- hydroxylated (0001) slab of hexagonal La2O3 (OH coverage: 10.0 nm⁻²), B atom (in B2H6; bonded to 4 H) of reacted B2H6 (rearranged), at a coverage of 0.83/nm²: r²SCAN ΔSCF on r²SCAN+rVV10 geometries (remark: not checked against measurements; one of several forms of this termination; the surface is metastable, as it has a lower form; other products may be lower; a little less sure, as it converged slowly) B 1s CLS vs. the B site with 4 H and one B as bonded neighbors in gas-phase B2H6 -4.74 eV, B 1s BE shift due to final-state effects (ref. B bound to 4 H and B in B2H6 vapour) -2.05 eV